{"compound": "PdAuIn2", "space_group": "P4/mmm", "system": "at 10 GPa", "method": "PBEsol+SOC", "DOS within ~0.2 eV of E_F [states/eV per atom]": 0.248, "⟨v_F⟩ [10⁵ m/s]": 10.85}
{"compound": "cubic GaKH4", "space_group": "No. 216", "method": "vdW-DF-cx", "computed band-gap energy [eV]": 4.81}
{"compound": "Ba3HfTi2P6", "space_group": "C2/m", "method": "LDA", "remark": "doubtful: it includes the strain energy of another functional's geometry", "mixing energy relative to BaTiP2 and BaHfP2 in the R-3m structure [meV per atom]": 8.209}
{"compound": "ErFe2Si2", "space_group": "I4/mmm", "system": "-1% biaxial strain in the (001) plane", "method": "WC", "net magnetic moment μ [μ_B/atom]": 0.41}